the reaction CH3OH* → CH3O* + H* on Mo(321) precovered with 10.8 F per nm², 1.11 nm² cell
functional: rev-vdW-DF2
remark: not checked against measurements
reaction energy with each species adsorbed separately: -0.87 eV

theta-tantalum mononitride, diffusion of Ta-site Co via Ta vacancies, path: the lowest for long-range travel within one plane
functional: DFT-PBEsol
remark: a rival form or path lies close; a doubtful electronic state; not checked against measurements
migration barrier at a hydrostatic volumetric strain of -1.5%: 3.050 eV
migration barrier at a hydrostatic volumetric strain of +1.5%: 2.830 eV
diffusion barrier at -2% equibiaxial strain in the (001) plane: 3.197 eV
diffusion barrier at +2% equibiaxial strain in the (001) plane: 2.591 eV
activation energy for migration in the most favorable orientation, uniaxially stressed along [100] to -1% strain: 2.891 eV
activation energy for migration in the most favorable orientation, uniaxially stressed along [100] to +1% strain: 2.846 eV